cleavage of the In–As bond by aqueous OH⁻ in the In(OH)2(H2O)-AsH2 cluster model of InAs, 1 M etchant, +2 explicit H2O, hydrolytic cleavage
functional: PBE0-D3(BJ)/SMD//B3LYP-D4
remark: this method missed its lab check; no saddle was found, so a constrained structure stands in for it; includes the metal's uptake of water; the metal may hold too few waters
free energy of activation for step 1 (In-As bond rupture with In-O bond formation) relative to the separate reactants at 25 °C: 61.6 kJ/mol

the aqueous oxidation of the Ge-Ge bond of Ge(OGeH3)2(GeH3)-GeH3 (a cluster model of germanium under its native oxide) by H2O2, 3 further explicit waters, etchant at 1 mol/L, multistep oxidation
functional: ωB97M-V/SMD//B3LYP-D4
remark: this method missed its lab check; in ωB97M-V/SMD it lies below a neighboring minimum, so is no barrier from that side
first transition-state Gibbs energy referenced to infinitely separated reactants (germanium–oxygen bond formation and 2 hydrogen transfers, 25 °C): 86.5 kJ/mol

aqueous-phase scission of the silicon–oxygen bond in SiF3-OSi(OH)3 (a molecular model for SiO2) by H3PO4, 6 additional explicit water molecules, 1 M etchant, associative mechanism
functional: LC-ωPBE-D3(BJ)/SMD//B3LYP-D4
remark: this method missed its lab check; no saddle was found, so a constrained structure stands in for it
activation free energy from the separated reactants to the first transition state (Si–O bond formation) at 25 °C: 26.9 kJ/mol

aqueous cleavage of the Si-Si bond of SiF3-SiH2PH2 (a cluster model of phosphorus-doped silicon) by HF2⁻, 3 additional explicit water molecules, 1 M etchant, associative mechanism
functional: PBE0-D3(BJ)/SMD//B3LYP-D4
remark: this method missed its lab check; no saddle was found, so a constrained structure stands in for it
activation free energy from the separated reactants to the first transition state (Si–F bond formation) at 25 °C: 33.3 kJ/mol

aqueous-phase scission of the gallium–phosphorus bond in Ga(OH)2(H2O)-PH2 (a molecular model for GaP) by HBr, 1 M pre-complexed etchant, +3 explicit H2O, new metal-ligand bond forms first
functional: DLPNO-CCSD(T)/CBS//B3LYP-D4 plus ωB97M-V/SMD solvation
remark: this method missed its lab check; the vibrations don't confirm a saddle; includes the metal's uptake of water; the metal may hold too few waters
activation free energy from the separated reactants to the first transition state (Ga–Br bond formation) at 25 °C: -13.0 kJ/mol

the aqueous cleavage of the Si-C bond of SiF3-C(SiH3)3 (a cluster model of SiC or SiCO) by HF2⁻, 3 further explicit waters, etchant at 1 mol/L, associative path
functional: r2SCAN-D4/SMD//B3LYP-D4
remark: this method missed its lab check; no saddle was found, so a constrained structure stands in for it
activation free energy from the separated reactants to the first transition state (Si–F bond formation) at 25 °C: 33.4 kJ/mol
Gibbs energy of the third transition state relative to the separated reactants (Si-C breaks, 25 °C): 65.4 kJ/mol

OH⁻-induced cleavage of the Si-C bond of SiF3-CH2F in water (cluster model of an as-deposited or plasma-treated low-k film), 3 additional explicit water molecules, 1 M etchant, associative mechanism
functional: ωB97M-V/C-PCM//B3LYP-D4
remark: this method missed its lab check; no saddle was found, so a constrained structure stands in for it
Gibbs free energy of the first transition state (Si-O bond formation and H transfer) relative to the separated reactants at 25 °C: 37.0 kJ/mol

neutral hydrolysis of the Si–C bond of the SiC or SiCO model cluster Si(OH)3-CH2SiH3 in water, associative reaction in pure water with 6 more waters included explicitly
functional: ωB97M-V/SMD//B3LYP-D4
remark: this method missed its lab check; in ωB97M-V/SMD it lies below a neighboring minimum, so is no barrier from that side
activation free energy from the separated reactants to the first transition state (Si–O bond formation) at 25 °C: 60.9 kJ/mol